## HfZrO4 (hafnium zirconium oxide) (space group Pc), C-on-O substitution complexed with a C-on-O substitution, C1-symmetry defect of charge +4 at a 4-fold coordinated oxygen site, polar orthorhombic structure with alternating (001) layers of hafnium and zirconium
PBEsol at r2SCAN's lattice results
remark: the structure may be metastable in r2SCAN
bond length C-C (at the defect): 1.354 Å

## C (space group Fd-3m), S on C's site next to interstitial C, charge +2, C1 symmetry
HSE06 at r2SCAN's lattice results
bond length C-C (the shortest at the defect): 1.302 Å